LiVI3 (space group P6_3/mmc, hexagonal)
functional: HSE06
remark: not the ground state
min. optical phonon freq. at Γ (imag. as negative): -181.1 1/cm